Cd$_2$PbS$_3$ (#15) | DFT-r2SCAN | ρ 6.533 g cm⁻³ | mean NN distance 2.712 Å | unit cell dimension a 6.883 Å | lattice constant b 12.03 Å | lattice parameter c 6.849 Å | β (conventional cell) 108.7 °
CsNa2VO4 (I-42m) | DFT-HSE06 | ρ 3.596 g cm⁻³ | mean NN distance 2.037 Å | unit cell dimension a 5.889 Å | lattice parameter c 7.825 Å | Cs-site bond length averaged over the 8 nearest neighbours 3.088 Å
Hf3Ge2SiN8 (R3m) | DFT-r2SCAN | ρ 8.572 g cm⁻³ | mean NN distance 1.925 Å | unit cell dimension a 6.119 Å | lattice parameter c 14.71 Å | Hf-site bond length averaged over the 6 nearest neighbours 2.158 Å
Ag$_2$As$_2$AuK$_3$ (#11) | DFT-HSE06 | ρ 4.957 g cm⁻³ | mean NN distance 2.879 Å | unit cell dimension a 7.787 Å | lattice constant b 6.176 Å | lattice parameter c 10.03 Å | β (conventional cell) 109.2 °
FePt$_3$ (#63) | DFT-PBEsol (remark: not the ground state) | ρ 18.57 g cm⁻³ | mean NN distance 2.698 Å | unit cell dimension a 5.468 Å | lattice constant b 9.387 Å | lattice parameter c 4.466 Å | Pt-site bond length averaged over the 12 nearest neighbours 2.728 Å [experiment: FePt3 (isoferroplatinum, Pm-3m): density 18.41 g/cm³ (calculated from X-ray cell)]
As$_2$CuK$_5$ (#166) | DFT-HSE06 | ρ 2.704 g cm⁻³ | mean NN distance 3.018 Å | unit cell dimension a 5.711 Å | lattice parameter c 26.66 Å | average distance from the K site to the atoms in its nearest-neighbour shell 3.743 Å
Se$_3$Si$_2$ (#162) | r2SCAN+rVV10 | ρ 4.338 g cm⁻³ | mean NN distance 2.347 Å | unit cell dimension a 6.263 Å | lattice parameter c 6.604 Å | Se-site bond length averaged over the 3 nearest neighbours 2.522 Å
In4Bi3PS4 (Cm) | DFT-PBEsol | ρ 6.313 g cm⁻³ | mean NN distance 2.559 Å | unit cell dimension a 9.636 Å | lattice constant b 8.146 Å | lattice parameter c 9.086 Å | β (conventional cell) 113.3 °
Co$_3$Mo$_4$Pt$_3$ (#156) | DFT-r2SCAN | ρ 13.25 g cm⁻³ | mean NN distance 2.654 Å | unit cell dimension a 2.731 Å | lattice parameter c 22.23 Å | Pt-site bond length averaged over the 12 nearest neighbours 2.716 Å
InGa5BN7 (R3m) | DFT-r2SCAN | ρ 6.041 g cm⁻³ | mean NN distance 1.870 Å | unit cell dimension a 3.162 Å | lattice parameter c 54.51 Å | average distance from the N site to the atoms in its nearest-neighbour shell 1.943 Å
zinc nitride (Zn$_3$N$_2$) (#12) | DFT-r2SCAN | ρ 6.756 g cm⁻³ | mean NN distance 2.036 Å | unit cell dimension a 13.47 Å | lattice constant b 3.183 Å | lattice parameter c 7.910 Å | β (conventional cell) 102.9 ° [experiment: Zn3N2 (cubic D5_3 type, Ia-3): density 6.22 g/cm³]
Au$_7$Mn$_5$ (#12) | DFT-r2SCAN | ρ 13.72 g cm⁻³ | mean NN distance 2.764 Å | unit cell dimension a 8.848 Å | lattice constant b 4.055 Å | lattice parameter c 11.54 Å | β (conventional cell) 104.8 °
Hg$_3$SSe$_4$Zn$_2$ (#160) | DFT-r2SCAN | ρ 6.886 g cm⁻³ | mean NN distance 2.520 Å | unit cell dimension a 4.166 Å | lattice parameter c 52.00 Å | Zn-site bond length averaged over the 4 nearest neighbours 2.483 Å
TiO2 (P6222), started as P6222 | DFT-r2SCAN | ρ 2.234 g cm⁻³ | mean NN distance 1.812 Å | unit cell dimension a 5.720 Å | lattice parameter c 6.286 Å | minimum Ti–neighbor distance d$_{min}$ 1.812 Å [experiment: TiO2 (phase not stated): density 4.24 g/cm³ (given as specific gravity)]
Mg$_3$S$_4$Zn (#215) | DFT-r2SCAN | ρ 2.536 g cm⁻³ | mean NN distance 2.391 Å | unit cell dimension a 5.588 Å | Mg-site bond length averaged over the 4 nearest neighbours 2.440 Å
Ca2NbO4 (I4/mmm) | DFT-r2SCAN | ρ 4.173 g cm⁻³ | mean NN distance 2.060 Å | unit cell dimension a 3.976 Å | lattice parameter c 11.94 Å | Nb-site bond length averaged over the 6 nearest neighbours 2.004 Å